DFT results

La3BiIn4O12 (space group Pm) | DFT-LDA | formation energy -2.44 eV/atom